First-principles data

Q: What does PET-OMat corrected by r2SCAN give for NiMgScSb2 (R3m, rhombohedral)?
A: The melting enthalpy normalized to the cold crystal's volume is 1.68 kJ/cm³.

Q: What does PET-MAD corrected by r2SCAN give for TiCu2P2 (P-3m1)?
A: The melting enthalpy normalized to the cold crystal's volume is 2.00 kJ/cm³.